CCH2CHC adsorbed on Rh(211) already carrying 5.6 O adatoms per square nanometre, 1.07 nm² surface supercell; rev-vdW-DF2 (remark: the layer rearranges into a higher form than its reference, and a lower one may exist; the search may have missed a lower arrangement of the layer); shortest C-Rh distance (adsorbate C, surface Rh) 1.93 Å; longest C-C bond length in the adsorbate 1.51 Å; max. C-H bond length (adsorbate) 1.11 Å